DFT results

Calculations on K$_{2}$NpPuS$_{4}$ (space group No. 10) with r2SCAN+rVV10 shifted to the HSE06 gap yield a refractive index at 589 nm (nearly perpendicular to the bc plane) of 2.27, a refractive index at 589 nm (at 4° from c) of 2.26 and a refractive index at 589 nm (along b) of 2.80.

With r2SCAN+rVV10 shifted to the HSE06 gap, we obtain for Se (selenium) (space group No. 12) a refractive index at 589 nm (at 30° from c) of 4.30, a refractive index at 589 nm (along b) of 4.13 and a refractive index at 589 nm (at 33° from a) of 3.46. In experiments on Se (P3121), the refractive index is 2.79 (single crystal, at 1060 nm, in the basal plane, 293 K).

Calculations on K2Pu2HfSe6 (space group C2/m) with r2SCAN+rVV10 shifted to the HSE06 gap yield a refractive index at 589 nm (perpendicular to the ab plane) of 2.23, a refractive index at 589 nm (at 32° from b) of 2.68 and a refractive index at 589 nm (at 32° from a) of 2.76.

Calculations on LiAlS$_{2}$ (lithium aluminum disulfide) (space group No. 33) with r2SCAN shifted to the HSE06 gap yield a refractive index at 589 nm (along a) of 2.09, a refractive index at 589 nm (along b) of 2.08 and a refractive index at 589 nm (along c) of 2.10.